According to WC, monoclinic Sn4LaSr (P2/m, No. 10) (remark: without LO-TO splitting) has a highest optical phonon frequency at Γ of 149 1/cm.
According to r2SCAN+rVV10, monoclinic TiMg8Si3S16 (Pm, No. 6) (remark: doubtful: it includes the strain energy of another functional's geometry) has a formation energy from the elements of -1.44 eV/atom.